DFT results

r2SCAN gives Cd2Zn2Se3Te in R3m a lowest zone-centre optic mode frequency (negative when imaginary) of 29.19 cm^-1.
PET-OMAD-S (machine-learned potential) gives YGa4AlN6 (yttrium gallium aluminum nitride) in P3m1, No. 156 a lowest zone-centre optic mode frequency (negative when imaginary) of -29.14 cm^-1.
HSE06 predicts that MoNbCN in R3m, No. 160 has a lowest zone-centre optic mode frequency (negative when imaginary) of 166.3 cm^-1.
optPBE-vdW gives SnPb5Te6 in P-31m a lowest zone-centre optic mode frequency (negative when imaginary) of -30.14 cm^-1.
MACE-MPA-0 (machine-learned potential) gives the Ti-Mo-Co compound Ti5MoCo4 in P4/mmm, No. 123 a lowest zone-centre optic mode frequency (negative when imaginary) of 55.59 cm^-1.
MACE-MPA-0 (machine-learned potential) predicts that Pb2AlTaO6 (lead aluminum tantalum oxide) in P4/mmm, No. 123 has a lowest zone-centre optic mode frequency (negative when imaginary) of -44.09 cm^-1.
PBEsol gives Al2TaC3 (aluminum tantalum carbide) in P-3m1, No. 164 (-1% (10-10) biaxial strain) a lowest zone-centre optic mode frequency (negative when imaginary) of 84.39 cm^-1.
PBEsol gives Ba2PtSe in R-3m a lowest zone-centre optic mode frequency (negative when imaginary) of 64.56 cm^-1, an average electronic part of the relative permittivity of 7.940 and a long-wavelength index of refraction (isotropic average) of 2.818.
PBEsol gives PdPt2Sb2 in R-3m (+1% uniaxial strain along [1-100]) a lowest zone-centre optic mode frequency (negative when imaginary) of 73.40 cm^-1.
PBEsol gives CaPb2SnTe4 (calcium lead tin telluride) in P2/m, No. 10 a lowest zone-centre optic mode frequency (negative when imaginary) of 27.44 cm^-1.
r2SCAN predicts that Cs2SrF4 (cesium strontium fluoride) in I4/mmm, No. 139 has a lowest zone-centre optic mode frequency (negative when imaginary) of 34.87 cm^-1, an average electronic part of the relative permittivity of 2.159, a long-wavelength index of refraction (isotropic average) of 1.469 and a refractive index difference ne − no of 0.014.
PBEsol gives the Ta-Mn-Rh compound TaMn4Rh in F-43m, No. 216 a lowest zone-centre optic mode frequency (negative when imaginary) of 116.4 cm^-1.
PBEsol predicts that CaYAgSe3 (calcium yttrium silver selenide) in Cmcm, No. 63 has a lowest zone-centre optic mode frequency (negative when imaginary) of 41.50 cm^-1, an average electronic part of the relative permittivity of 8.347 and a long-wavelength index of refraction (isotropic average) of 2.889.
HSE06 gives the Y-Cu-Ag compound YCu4Ag in F-43m, No. 216 (lattice fixed to that of YPd4Ag) a lowest zone-centre optic mode frequency (negative when imaginary) of 70.88 cm^-1.
PET-OMAD-S (machine-learned potential) predicts that the Ba-Rh-Pd compound Ba2RhPd in R3m, No. 160 has a lowest zone-centre optic mode frequency (negative when imaginary) of 46.98 cm^-1.
rVV10 gives CdSnS3 (cadmium tin sulfide) in R-3, No. 148 (lattice fixed to that of ZnSnS3) a lowest zone-centre optic mode frequency (negative when imaginary) of 36.02 cm^-1.